Computed values

Formula; Space group; Case; Functional; Remark; Result
TaCo2Ni; -; (100) film, about 9 Å thick, with Ir for the outermost Co; DFT-r2SCAN; -; magnetic moment per atom 0.40 μB/atom
lanthanum rhodium germanide (LaRh4Ge2); #136; (0 0 1) facet, 9.7 Å film; DFT-HSE06; doubtful: it includes the strain energy of another functional's geometry; surface energy γ 1.93 J m⁻²